Simulation summary

HSE06 on r2SCAN+rVV10 geometries gives rock salt GaN with Li on 12.5% of the cation sites and Zr on 25% of the cation sites (stress-free, one quasi-random Ga30Zr12Li6N48 cell) (remark: the same calculation in r2SCAN+rVV10 missed its lab check) a ΔE relative to wurtzite of 318.7 meV per formula unit.

PBEsol predicts that rock salt Zn0.67Mg0.33O with Se on 2.08% of the anion sites (fully relaxed Zn32Mg16O47Se supercell, one special quasi-random structure) (remark: the same calculation in r2SCAN+rVV10 missed its lab check) has a ΔE relative to wurtzite of 104.1 meV per formula unit.

HSE06 on r2SCAN+rVV10 geometries gives Be/Ge co-doped zinc-blende GaN (16.7% Be and 16.7% Ge, as fractions of cation sites) (fully relaxed Ga32Be8Ge8N48 supercell, one special quasi-random structure) (remark: not checked against measurements) a ΔE relative to wurtzite of -7.7 meV per formula unit.

r2SCAN+rVV10 gives layered hexagonal (held flat) ZnO with Mn on 8.33% of the cation sites (stress-free, one quasi-random Zn44Mn4O48 cell) (remark: not checked against measurements; a structure has almost no gap, so the k-mesh may be too coarse) a ΔE relative to wurtzite of 98.9 meV per formula unit.

PBEsol gives AlN with dual cation substitution by Ga (8.33%) and La (8.33%) in the layered-hexagonal (h-BN-type) phase, layers held planar (fully relaxed Al40Ga4La4N48 supercell, one special quasi-random structure) (remark: not checked against measurements) a ΔE relative to wurtzite of 256.5 meV per formula unit.

r2SCAN gives Li/Hf co-doped zinc-blende AlN (8.33% Li and 16.7% Hf, as fractions of cation sites) (fully relaxed Al36Hf8Li4N48 supercell, one special quasi-random structure) (remark: not checked against measurements) a ΔE relative to wurtzite of 125.3 meV per formula unit.

r2SCAN+rVV10 predicts that Zn/W co-doped zinc-blende GaN (6.25% Zn and 2.08% W, as fractions of cation sites) (fully relaxed Ga44Zn3WN48 supercell, one special quasi-random structure) (remark: not checked against measurements) has a ΔE relative to wurtzite of 2.8 meV per formula unit.

PBEsol gives cubic rocksalt (B1) GaN with zinc and germanium substituting 25% and 25% of the cations, respectively (fully relaxed Ga24Zn12Ge12N48 supercell, one special quasi-random structure) (remark: the same calculation in r2SCAN+rVV10 missed its lab check) a ΔE relative to wurtzite of 728.0 meV per formula unit.

LDA predicts that Al0.75Sc0.25N with dual cation substitution by Zn (4.17%) and Si (4.17%) in the layered-hexagonal (h-BN-type) phase, layers held planar (fully relaxed Al32Sc12Si2Zn2N48 supercell, one special quasi-random structure) (remark: not checked against measurements) has a ΔE relative to wurtzite of 83.7 meV per formula unit.

r2SCAN+rVV10 predicts that zinc blende GaN with Ca on 25% of the cation sites and Sn on 25% of the cation sites (stress-free, one quasi-random Ga24Ca12Sn12N48 cell) (remark: not checked against measurements) has a ΔE relative to wurtzite of 57.0 meV per formula unit.

HSE06 on r2SCAN+rVV10 geometries predicts that rock salt ZnO with Na on 16.7% of the cation sites and In on 16.7% of the cation sites (stress-free, one quasi-random Zn32Na8In8O48 cell) (remark: the same calculation in r2SCAN+rVV10 missed its lab check) has a ΔE relative to wurtzite of 57.9 meV per formula unit.

HSE06 on r2SCAN+rVV10 geometries gives layered hexagonal phase of ZnO with a cobalt cation fraction of 16.7%, constrained to stay flat (fully relaxed Zn40Co8O48 supercell, one special quasi-random structure) (remark: not checked against measurements; a structure has almost no gap, so the k-mesh may be too coarse) a ΔE relative to wurtzite of 135.3 meV per formula unit.

HSE06 on r2SCAN+rVV10 geometries gives rock salt GaN with Be on 4.17% of the cation sites and Ge on 4.17% of the cation sites (stress-free, one quasi-random Ga44Be2Ge2N48 cell) (remark: the same calculation in r2SCAN+rVV10 missed its lab check) a ΔE relative to wurtzite of 947.7 meV per formula unit.

HSE06 on r2SCAN+rVV10 geometries predicts that zinc blende BeO doped with 41.7% Mg on the cation sites (fully relaxed Be28Mg20O48 supercell, one special quasi-random structure) (remark: not checked against measurements) has a ΔE relative to wurtzite of 39.4 meV per formula unit.

r2SCAN+rVV10 gives layered h-Al0.75Sc0.25N (constrained flat) doped with 8.33 cat.% Ti and with C on 8.33% of the anion sites (fully relaxed Al32Sc12Ti4C4N44 supercell, one special quasi-random structure) (remark: not checked against measurements) a ΔE relative to wurtzite of 87.5 meV per formula unit.

LDA predicts that cubic rocksalt (B1) AlN with zinc and tin substituting 12.5% and 12.5% of the cations, respectively (fully relaxed Al36Zn6Sn6N48 supercell, one special quasi-random structure) (remark: the same calculation in r2SCAN+rVV10 missed its lab check) has a ΔE relative to wurtzite of 322.8 meV per formula unit.